formula & space group & case & theory & remark & result \\
\hline
Mg3Ag2P2S & P4/mmm & at 16 GPa & r2SCAN & - & volume 15.5 Å³/atom \\
ZrTiFe₂Ir₂Ga₂ & P4̄m2 & ordered, space group P4̄m2, 67% unlike pairs & PBEsol & - & volume 13.8 Å³/atom \\
Ta₄CdC₃ & P6₃/mmc & - & PET-OMAD-S (machine-learned potential) & - & lowest optical phonon at the zone centre (negative if imaginary) 27.63 cm⁻¹ \\
WMo₂Pt₂ & I4mm & - & PBEsol & - & density of states within about 0.2 eV of the Fermi level 0.555 states/eV per atom \\
Pb₄H₈N₂S₂ & C2/c & - & r²SCAN+rVV10 & - & density 5.994 g/cm³; mean distance to the nearest neighbour 1.566 Å; lattice constant a 12.89 Å; lattice constant b 6.095 Å; lattice constant c 13.54 Å; β of the conventional cell 104.6 ° \\
W7Co6 & R-3m & -1.2% biaxial strain in the (10-10) plane & r2SCAN & - & strain normal to the (10-10) plane 1.162 % \\
BeHg₃Se₂Te₂ & Pmm2 & - & SG4 & - & reflectance at 589 nm 35.78 %; refractive index at 589 nm 3.525; extinction coefficient at 589 nm 1.216; refractive index at 193 nm 1.635; extinction coefficient at 193 nm 2.127 \\
SrPbGeSe4 & Ama2 & +3.6% shear strain between [100] and [010] & MN12-SX & - & calculated smallest direct gap 2.307 eV; median energy of the optical transitions 5.002 eV \\
Heusler CeAu₂In & - & - & PBEsol+SOC & - & density of states within about 0.2 eV of the Fermi level 1.593 states/eV per atom; largest spin moment on one atom 0.430 μB; largest orbital moment on one atom, in size 0.356 μB \\
Rb₃TaTe₄ & I4̄3m & (001) in-plane biaxial strain of +2.4% & r2SCAN & - & mean electron mass 0.85 m_e \\
MoRu₄Al₃ & Cmmm & ordered, space group Cmmm, 42% unlike pairs & PET-MAD-S 1.6 (machine-learned potential) & - & transverse speed of sound in a polycrystal 3.491 km/s; elastic Debye temperature 484.1 K \\
C₁₄H₆Mn₂O₆ & P1̄ & at 6 GPa & rVV10 & doubtful & mean electron mass 4.21 m_e \\
Hf₂SiPTe₂ & P4̄m2 & - & optB88-vdW & - & calculated band gap 0.00 eV \\
PdCo2Sn4 & C2/m & -0.8% biaxial strain in the (100) plane & MACE-MPA-0 (machine-learned potential) & - & energy relative to the unstrained cell 1.384 meV/atom; mean in-plane stress, positive in tension -1.481 GPa \\
Ac₂Y₄O₈IBr & I4/mmm & - & PBEsol & - & mean electron mass 0.36 m_e \\
Cu₂NF & I4₁/amd & - & SevenNet-l3i5 (machine-learned potential) & - & lowest optical phonon at the zone centre (negative if imaginary) -136.1 cm⁻¹ \\
Cu3AgIn5 & I-4m2 & +1.5% shear strain between [001] and [100] & BEEF-vdW & - & density of states within about 0.2 eV of the Fermi level 0.324 states/eV per atom \\
HgZnSeTe & Pmm2 & - & Stillinger-Weber (force field) & - & volume 28.0 Å³/atom \\
In2Ga2As3Sb & Fmm2 & - & HSE03 & - & calculated smallest direct gap 0.245 eV \\
IrSe₂ & Pa3̄ & - & PBEsol & - & density of states within about 0.4 eV of the Fermi level 0.706 states/eV per atom; shear modulus (Hill average) 67.02 GPa; Young's modulus (Hill average) 175.5 GPa; elastic constant C11 264.0 GPa; elastic constant C12 98.01 GPa; elastic constant C44 58.07 GPa \\
Fe₅Ge & Cmmm & - & WC & - & calculated band gap 0.00 eV \\
Mo₂Ag₃Co₃ & Amm2 & - & TM & - & net moment 0.34 μB/atom \\
La₂Ni₄InSi₃ & P4̄m2 & - & PBEsol+DMFT & - & calculated band gap 0.00 eV \\
C₂H₅N₃O₃ & Cc & at 1 GPa & r²SCAN+D3(BJ) & - & longest distance from O to its first shell of neighbours 1.241 Å; change in volume -4.257 % \\
Zr2Ir2GaAl & P-6m2 & - & HSE03 & - & density of states within about 0.2 eV of the Fermi level 0.470 states/eV per atom \\
Li₇VO₆ & R3 & - & mBJ & - & hole mass (harmonic mean over directions) 1.423 m_e \\
B₄NP₂As & P3m1 & at 2.5 GPa & r2SCAN & - & change in volume -1.361 % \\
GeSi₅ & P3m1 & +2.4% strain applied along the [112̄0] axis & GFN1-xTB (tight binding) & - & energy relative to the unstrained cell 4.678 meV/atom; uniaxial stress, positive in tension 2.740 GPa \\
LaYTa₂O₈ & C2 & (001) in-plane biaxial strain of +1% & HSE06@PBE & - & calculated smallest direct gap 6.181 eV \\
GaAl₄P₂As₃ & R3m & - & PBEsol & - & energy of formation -0.46 eV/atom \\
Cs₂Ba₂STe₂ & C2/m & - & SCAN & - & calculated smallest direct gap 2.484 eV \\
Li₂MgCdBi₂ & P4̄m2 & - & MACE-MPA-0+D3(BJ) (machine-learned potential) & without LO-TO splitting & top optical phonon 271 cm-1 \\